Relaxed structures from a DFT study of Sr on La's site next to interstitial H in La2O3 (P-3m1)

They can include metastable forms, forms that only their symmetry keeps from distorting, and reference structures, such as a clean host or a free molecule. Many lattices were held, and may come from another functional. Learned potentials proposed many of the starting structures, and made any amorphous part.

A supercell with the defect (1 H, 27 La, 42 O and 1 Sr atoms), relaxed in r2SCAN:
71
Lattice="9.8381 -3.408 0 1.9676 -10.224 -6.127 -1.9676 10.224 -6.127" pbc="T T T"
La 7.875 -4.563 -10.748
La 1.958 -1.123 -10.736
La 5.901 -1.148 -10.729
Sr -0.122 2.115 -10.698
O 9.842 -5.677 -10.064
O 3.926 -2.281 -10.08
O 2.027 1.133 -10.094
O 5.941 1.133 -10.071
O 7.741 -2.359 -10.021
O 5.844 -7.943 -8.258
O 9.845 -7.946 -8.292
O 3.927 -4.566 -8.273
O 7.876 -4.566 -8.263
O 1.965 -1.122 -8.291
O 5.88 -1.115 -8.262
O 7.946 2.216 -8.342
O 3.968 2.286 -8.292
O -0.034 2.244 -8.193
La 1.918 -5.674 -7.656
La 5.937 -5.666 -7.656
La 1.98 1.15 -7.669
La 0.063 4.518 -7.696
La 7.862 -9.078 -7.616
La 9.846 -5.678 -7.621
La 3.923 -2.268 -7.64
La 7.837 -2.283 -7.618
La 5.934 1.147 -7.625
La 3.943 4.561 -7.646
O 9.751 -10.209 -6.17
O 3.977 -6.836 -6.173
O 5.946 3.402 -6.158
O 7.844 6.725 -6.163
O 3.932 6.812 -6.156
O 5.908 -10.247 -6.144
O 7.875 -6.837 -6.138
O 9.836 -3.451 -6.077
O 1.993 -3.352 -6.126
O 5.881 -3.386 -6.116
O 3.925 0.046 -6.11
O 7.837 0.033 -6.076
O 1.982 3.447 -6.142
O 0.002 6.797 -6.115
H 3.459 -6.608 -5.382
La 5.964 -7.983 -4.578
La 9.911 -8.007 -4.635
La 7.892 -4.561 -4.62
La 4.001 -4.362 -4.583
La 1.938 -1.115 -4.638
La 5.924 -1.076 -4.613
La -0.019 2.273 -4.634
La 3.912 2.263 -4.61
La 7.881 2.282 -4.629
La 1.958 5.675 -4.616
O 2.134 -5.721 -4.119
O 5.885 -5.682 -3.991
O 9.84 -5.724 -3.969
O 7.873 -2.271 -3.964
O 1.942 1.145 -3.951
O 3.94 4.54 -3.957
O 3.941 -2.179 -3.932
O 5.888 1.181 -3.937
O -0.004 4.537 -3.943
O 7.871 -4.555 -2.198
O 3.958 -4.488 -2.182
O 1.952 -1.145 -2.177
O 5.912 -1.123 -2.181
O -0.002 2.278 -2.151
La 9.837 -5.708 -1.521
La 7.861 -2.272 -1.508
La 3.947 -2.232 -1.476
La 1.934 1.077 -1.517

A supercell with the defect (1 H, 27 La, 42 O and 1 Sr atoms), relaxed in HSE06:
71
Lattice="9.8381 -3.408 0 1.9676 -10.224 -6.127 -1.9676 10.224 -6.127" pbc="T T T"
La 7.878 -4.563 -10.74
La 1.959 -1.126 -10.726
La 5.897 -1.148 -10.719
Sr -0.119 2.114 -10.689
O 9.841 -5.676 -10.06
O 3.925 -2.285 -10.076
O 2.034 1.129 -10.084
O 5.937 1.132 -10.065
O 7.742 -2.356 -10.022
O 5.84 -7.945 -8.265
O 9.845 -7.944 -8.297
O 3.923 -4.569 -8.28
O 7.874 -4.565 -8.267
O 1.965 -1.122 -8.29
O 5.878 -1.117 -8.263
O 7.948 2.21 -8.341
O 3.968 2.289 -8.291
O -0.034 2.244 -8.179
La 1.913 -5.672 -7.673
La 5.936 -5.668 -7.671
La 1.985 1.15 -7.676
La 0.069 4.52 -7.704
La 3.942 4.565 -7.656
La 7.863 -9.076 -7.622
La 9.845 -5.677 -7.63
La 3.92 -2.274 -7.649
La 7.831 -2.285 -7.628
La 5.934 1.146 -7.63
O 9.735 -10.195 -6.172
O 3.98 -6.836 -6.175
O 5.962 3.403 -6.16
O 7.848 6.715 -6.161
O 3.934 6.817 -6.165
O 5.906 -10.257 -6.147
O 7.869 -6.84 -6.142
O 9.828 -3.467 -6.066
O 5.873 -3.389 -6.121
O 1.993 -3.345 -6.128
O 7.816 0.029 -6.063
O 3.921 0.059 -6.106
O 1.983 3.46 -6.144
O 0.004 6.796 -6.114
H 3.459 -6.604 -5.392
La 5.966 -7.982 -4.565
La 9.909 -8.01 -4.624
La 7.895 -4.562 -4.611
La 4.003 -4.36 -4.575
La 1.932 -1.119 -4.632
La 5.923 -1.07 -4.604
La -0.027 2.271 -4.623
La 3.908 2.26 -4.6
La 7.875 2.283 -4.623
La 1.955 5.672 -4.611
O 2.135 -5.715 -4.116
O 5.886 -5.682 -3.986
O 9.838 -5.729 -3.962
O 7.869 -2.272 -3.961
O 1.935 1.146 -3.953
O 3.942 4.54 -3.96
O 3.939 -2.181 -3.934
O 5.884 1.185 -3.933
O -0.008 4.534 -3.945
O 7.871 -4.553 -2.2
O 3.959 -4.486 -2.186
O 1.95 -1.143 -2.183
O 5.911 -1.12 -2.187
O -0.008 2.276 -2.15
La 9.836 -5.708 -1.527
La 7.853 -2.273 -1.519
La 3.947 -2.227 -1.488
La 1.932 1.075 -1.531

A supercell with the defect (1 H, 27 La, 42 O and 1 Sr atoms), relaxed in PBEsol:
71
Lattice="9.8381 -3.408 0 1.9676 -10.224 -6.127 -1.9676 10.224 -6.127" pbc="T T T"
La 7.878 -4.565 -10.74
La 1.962 -1.132 -10.726
La 5.897 -1.143 -10.721
Sr -0.105 2.099 -10.674
O 9.841 -5.677 -10.058
O 3.93 -2.285 -10.072
O 2.042 1.118 -10.07
O 5.938 1.138 -10.064
O 7.74 -2.357 -10.017
O 5.835 -7.944 -8.265
O 9.844 -7.945 -8.303
O 3.921 -4.568 -8.288
O 7.872 -4.566 -8.273
O 1.965 -1.127 -8.289
O 5.878 -1.114 -8.266
O 7.959 2.204 -8.347
O 3.97 2.292 -8.295
O -0.031 2.238 -8.176
La 1.912 -5.675 -7.675
La 5.931 -5.668 -7.667
La 1.994 1.145 -7.668
La 0.079 4.516 -7.702
La 3.948 4.567 -7.651
La 7.862 -9.075 -7.617
La 9.843 -5.681 -7.628
La 3.921 -2.277 -7.647
La 7.826 -2.289 -7.626
La 5.938 1.151 -7.632
O 9.727 -10.19 -6.181
O 3.961 -6.831 -6.166
O 5.968 3.402 -6.168
O 7.856 6.713 -6.161
O 3.937 6.82 -6.171
O 5.909 -10.26 -6.147
O 7.868 -6.838 -6.147
O 9.823 -3.474 -6.055
O 5.871 -3.393 -6.132
O 1.99 -3.344 -6.126
O 7.815 0.03 -6.054
O 3.919 0.066 -6.107
O 1.984 3.466 -6.148
O 0.01 6.793 -6.108
H 3.389 -6.554 -5.403
La 5.96 -7.975 -4.566
La 9.916 -8.012 -4.628
La 7.902 -4.563 -4.612
La 4.015 -4.359 -4.576
La 1.932 -1.121 -4.633
La 5.923 -1.064 -4.607
La -0.032 2.267 -4.625
La 3.904 2.259 -4.598
La 7.875 2.28 -4.625
La 1.953 5.672 -4.613
O 2.148 -5.728 -4.13
O 5.894 -5.678 -3.977
O 9.84 -5.735 -3.957
O 7.863 -2.273 -3.959
O 3.942 4.539 -3.957
O 3.941 -2.177 -3.933
O 1.933 1.145 -3.949
O 5.881 1.188 -3.929
O -0.009 4.531 -3.942
O 7.878 -4.552 -2.2
O 3.961 -4.485 -2.191
O 1.951 -1.144 -2.186
O 5.911 -1.118 -2.191
O -0.012 2.274 -2.16
La 9.839 -5.71 -1.524
La 7.849 -2.273 -1.517
La 3.949 -2.224 -1.487
La 1.926 1.075 -1.528

A supercell with the defect (1 H, 27 La, 42 O and 1 Sr atoms), relaxed in RPBE:
71
Lattice="9.8381 -3.408 0 1.9676 -10.224 -6.127 -1.9676 10.224 -6.127" pbc="T T T"
La 7.877 -4.565 -10.751
La 1.959 -1.125 -10.736
La 5.901 -1.146 -10.73
Sr -0.123 2.111 -10.703
O 9.843 -5.678 -10.065
O 3.928 -2.282 -10.082
O 2.031 1.128 -10.091
O 5.942 1.134 -10.073
O 7.738 -2.361 -10.023
O 5.842 -7.944 -8.258
O 9.846 -7.946 -8.29
O 3.927 -4.567 -8.273
O 7.878 -4.566 -8.262
O 1.966 -1.123 -8.286
O 5.88 -1.113 -8.258
O 7.951 2.212 -8.34
O 3.968 2.289 -8.289
O -0.034 2.244 -8.187
La 1.919 -5.675 -7.658
La 5.938 -5.666 -7.656
La 1.983 1.15 -7.667
La 0.067 4.518 -7.693
La 7.861 -9.076 -7.613
La 9.847 -5.679 -7.619
La 3.924 -2.27 -7.64
La 7.835 -2.284 -7.617
La 5.935 1.149 -7.624
La 3.944 4.563 -7.645
O 9.751 -10.21 -6.167
O 3.971 -6.842 -6.17
O 5.952 3.403 -6.16
O 7.847 6.723 -6.164
O 3.933 6.812 -6.16
O 5.908 -10.249 -6.145
O 7.871 -6.838 -6.142
O 9.835 -3.454 -6.074
O 1.994 -3.351 -6.126
O 5.881 -3.386 -6.121
O 7.835 0.034 -6.07
O 3.925 0.052 -6.109
O 1.982 3.451 -6.143
O 0.004 6.795 -6.114
H 3.448 -6.59 -5.38
La 5.963 -7.982 -4.577
La 9.916 -8.01 -4.636
La 7.893 -4.563 -4.622
La 4.004 -4.358 -4.583
La 1.936 -1.116 -4.642
La 5.925 -1.071 -4.615
La -0.021 2.272 -4.636
La 3.911 2.262 -4.611
La 7.882 2.282 -4.631
La 1.958 5.674 -4.618
O 2.14 -5.721 -4.123
O 5.886 -5.682 -3.992
O 9.84 -5.729 -3.971
O 7.871 -2.272 -3.967
O 1.94 1.145 -3.954
O 3.942 4.539 -3.961
O 3.942 -2.174 -3.935
O 5.888 1.185 -3.938
O -0.003 4.535 -3.945
O 7.873 -4.555 -2.197
O 3.959 -4.486 -2.181
O 1.951 -1.147 -2.177
O 5.913 -1.12 -2.18
O -0.004 2.276 -2.148
La 9.838 -5.709 -1.52
La 7.859 -2.273 -1.509
La 3.948 -2.229 -1.475
La 1.932 1.074 -1.518
